1. AgMg2GaTe4 (Pmn2_1): r²SCAN (remark: no self-trapped carrier was found) hole self-trapping energy 0.00 eV
2. tetragonal cerium dicarbide (I4/mmm), (110) surface: r2SCAN+rVV10 surface energy 0.9 J/m²
3. Ag2MgO4 (I4_1/amd): r2SCAN+U+rVV10 net moment 0.0 μB per atom
4. InIrO4 (P2/c), neutral vacancy on the O sublattice (V_O), O-rich limit: r²SCAN defect formation energy 2.9 eV
5. PdZnIn (Cmcm): r²SCAN energy of formation -0.4 eV per atom
6. AgGaTeS (Cc), substitutional P on the S site (P_S): r2SCAN+rVV10, against HSE06's band edges defect's deepest level, from the nearer band edge 0.50 eV, dopant acceptor level above the valence-band top 0.50 eV
7. Ti8W2Ir (C2/m): r²SCAN volume 16 Å³ per atom
8. AgGe2Te3 (C2/m): r²SCAN volume 31 Å³ per atom
9. Pd2CuAl4 (R-3m): r2SCAN+rVV10 shear modulus 47 GPa, Young's modulus 127 GPa
10. M-fergusonite lutetium niobate: r2SCAN+rVV10 net moment 0.0 μB per atom
11. Ra5Ta4O15 (P-3m1): r²SCAN volume 15 Å³ per atom
12. LiTi5Sb3 (P63/mcm): r2SCAN+rVV10 bulk modulus 104 GPa
13. Rb2Zr3Te6 (C2/m): r²SCAN mean surface energy of the equilibrium shape 0.22 J/m², share of the equilibrium shape on its main form of face 57 %, flatness of the equilibrium shape 1.01, elongation of the equilibrium shape 1.05, sphericity of the equilibrium shape 0.85, formation energy of a 5 nm particle -1.109 eV per atom
14. Cu2ZnGeTe2S2 (C2), (111) surface: r2SCAN+rVV10 (remark: may be polar) surface energy 0.6 J/m²
15. Sr3Ge2O7 (P2_1/m), (121) surface: r2SCAN+rVV10 (remark: perhaps lowered by a distortion) surface energy 0.7 J/m²
16. Ti3Tc2Pd (P-3m1), (10-10) surface: r²SCAN surface energy 2.7 J/m²